First-principles data

one-shot HSE06 on r2SCAN+rVV10 orbitals and geometries run on free-standing HfO2 slab (parent phase: monoclinic P21/c, orientation: (-101), cation layers: 8), per face and per 35 Å² cell: 1 O exchanged, each for 2 F (remark: not checked against measurements) finished: surface energy per unit area (mean of both faces, relative to the crystal and free HF and H2O at 0 K) = 0.2 J/m², energy with respect to the bulk monoclinic (P21/c) phase and isolated HF and H2O molecules at 0 K = 52.5 meV per cation, ΔE per O → 2 F exchange vs. the bare slab (HF in, H2O out, negative if favorable) = -2.768 eV, Δ(E_vac − E_VBM) relative to the bare film (bulk VBM, mean of the two faces) = 1.68 eV
LDA on r2SCAN+rVV10 geometries run on free-standing Hf0.5Zr0.5O2 slab (parent phase: monoclinic P21/c, orientation: (010), cation layers: 6), Hf and Zr planes interleaved one by one, +1.5% applied biaxial strain, both faces bare (remark: not checked against measurements) finished: surface energy per unit area (mean of both faces, relative to the equally strained crystal) = 1.7 J/m², E − E_bulk(monoclinic P21/c, unstrained) = 519.6 meV per cation, bulk energy difference ΔE (equally strained parent crystal minus unstrained monoclinic P21/c) = 25.1 meV per cation, vacuum-level difference ΔE_vac between the two sides (absolute value) = 0.02 eV
r2SCAN on r2SCAN+rVV10 geometries run on a free-standing (011) film of 8 cation layers cut from monoclinic (P21/c) ZrO2, with 2 × (O replaced by 2 F) on each face per 38 Å² cell (remark: not checked against measurements) finished: surface energy per unit area (mean of both faces, relative to the crystal and free HF and H2O at 0 K) = -0.6 J/m², energy with respect to the bulk monoclinic (P21/c) phase and isolated HF and H2O molecules at 0 K = -164.9 meV per cation, ΔE per O → 2 F exchange vs. the bare slab (HF in, H2O out, negative if favorable) = -2.541 eV, vacuum-level difference ΔE_vac between the two sides (absolute value) = 0.01 eV